Calculated properties

CdAt₂ (space group C2/m) / LDA / hole mass (harmonic mean over directions): 0.601 m_e
In₇P₆As (space group Imm2), germanium on the indium site (site 3 of 4), 1 of 14 replaced / r2SCAN / calculated widest gap near the Fermi level: 0.639 eV / calculated gap between filled and empty levels: 0.000 eV
Mg₄IrPdIn₂ (space group P6̄m2) / PBEsol / volume: 19.3 Å³ per atom
BeCd₃S₄ (space group I4̄2m), bromine on the sulfur site, doped with 12.5% bromine / HSE06 / calculated widest gap near the Fermi level: 2.384 eV / calculated gap between filled and empty levels: 0.000 eV
Pd2Au2AgCu2 (space group C2/m), (001) surface, 11.8 Å film / r2SCAN / mean distance to the nearest neighbour: 2.616 Å / distance between the film's outermost nuclei: 10.63 Å / shortest distance between two atoms: 2.551 Å
HfZrCo₂Zn₂ (space group Pm) / PET-OMat-S (machine-learned potential) / volume: 15.3 Å³ per atom
Ba₆Au₃Cu₉Zn₂As₁₀ (space group C2), closely spaced dopants / PBEsol / density of states within about 0.4 eV of the Fermi level: 0.308 states/eV per atom
Ga₆AlP₆As (space group R3m), neutral missing gallium atom (site 4 of 6), 42-atom supercell, referenced to the pure elements / LDA (remark: doubtful: it includes the strain energy of another functional's geometry) / formation energy: 3.24 eV
Sc₄SnC₂Se (space group P6̄m2), neutral antisite selenium on the tin sublattice, supercell of 32 atoms / r2SCAN+SOC / density of states within about 0.4 eV of the Fermi level: 0.193 states/eV per atom
MgCuP(110) surface (space group F4̄3m), 8.2 Å thin film / TASK / electron affinity: 1.86 eV
V₃B₂ (space group P4/mbm) / PBEsol / formation energy: -0.77 eV per atom; vs measured: formation enthalpy = -303.76 kJ/mol (298 K)
InGa2P2Sb (space group Cm), (010) surface, 4.1 Å film / PBEsol+D3 / ionization energy: 5.31 eV
ZrZnInAl (space group Pmmm), neutral missing indium atom, supercell of 32 atoms / PBEsol / density of states within about 0.4 eV of the Fermi level: 0.305 states/eV per atom
CsAgS₃(001) surface (space group C2/c), 10.3 Å thin film / HSE06 / calculated smallest direct gap: 2.644 eV
LiH₃NI (space group P2₁), neutral missing hydrogen atom (site 3 of 3), supercell of 24 atoms / PBE0 (remark: doubtful: differences from other cells or methods may come from unequal k-meshes, smearings or other settings) / largest spin moment on one atom: 0.641 μB
HfPd₆Zn₅ (space group Cmmm) / vdW-DF3-opt1 / density of states within about 0.4 eV of the Fermi level: 0.340 states/eV per atom
Fe₅Co₃ (space group I4/mmm) / HSE06 / magnetic moment: 2.44 μB per atom
RhPdZnGa(110) surface (space group P4mm), 12.9 Å thin film / PBEsol / work function: 4.91 eV
SrBiBS₄ (space group C2/m) / r2SCAN / lattice constant a: 14.46 Å / lattice constant b: 6.200 Å / lattice constant c: 7.598 Å / density: 4.345 g/cm³ / mean distance to the nearest neighbour: 2.190 Å / β of the conventional cell: 102.2 °
SrPd₂GaSn(100) surface (space group P4/nmm), 6.9 Å thin film / LDA / density of states within about 0.2 eV of the Fermi level: 0.620 states/eV per atom
MgMnCu₂S₄(100) surface (space group I4̄2m), 8.0 Å thin film / LDA (remark: doubtful: it includes the strain energy of another functional's geometry) / surface energy: 0.94 J/m²
Pd12In3Sb (space group P4/mmm), neutral Sb-on-In antisite (site 1 of 2), 32-atom cell / optPBE-vdW / density of states within about 0.4 eV of the Fermi level: 0.558 states/eV per atom
MnPt₅P (space group P4/mmm), neutral missing manganese atom, supercell of 28 atoms / PBEsol+DMFT / largest lasting moment of a d shell in the paramagnet: 4.173 μB / largest instantaneous moment of a d shell: 4.247 μB
GdScSi (space group I4/mmm) / HSE06 / calculated band gap: 0.00 eV